* Ti₂PtAl₃ (P3m1): r2SCAN (remark: without LO-TO splitting) highest zone-center phonon frequency 363 cm-1
* CuAl₇ (Fm3̄m): vdW-DF3-opt1 density of states within about 0.2 eV of the Fermi level 0.312 states/eV per atom
* K₂PtS₂ (Immm), under biaxial strain of +2% in the (010) plane: PBEsol static dielectric constant 10.1
* wurtzite ZnSe, [112̄0] axis strained uniaxially by +1%: PBEsol energy relative to the unstrained cell 0.473 meV/atom, uniaxial stress, positive in tension 0.764 GPa
* CdZn₄S₅ (R3m), under +3.6% shear between [0001] and [112̄0]: PBEsol (remark: without LO-TO splitting) highest zone-center phonon frequency 342 cm-1
* TaNbSi3As (Cm): PBEsol formation energy -0.21 eV/atom
* PbCdS₂ (R3̄m): r2SCAN lattice constant a 4.035 Å, lattice constant c 19.83 Å, density 6.837 g/cm³, mean distance to the nearest neighbour 2.809 Å
* Y3Fe2Hg (P4/mmm): r2SCAN (remark: not the ground state; doubtful: it relaxed to a cell whose proportions differ from the given one's by over 8%) transverse speed of sound in a polycrystal 2.084 km/s, elastic Debye temperature 244.7 K